Calculated properties

crystal & space group & case & functional & remark & a_iso(¹¹⁹Sn) [MHz] & anisotropic ¹¹⁹Sn hyperfine coupling constant b (A∥ = a + 2b) [MHz] \\
\hline
rutile SnO2 & P42/mnm & Co on Sn's site, charge -1, spin 2, about D2h symmetry, nucleus: Sn with 6 O at 2.06 to 2.07 Å, 5.86 Å from the atom with the most spin, mean of 4 alike & r2SCAN on HSE06 geometries & the isotropic part lacks core polarization & 1.90 & -0.15 \\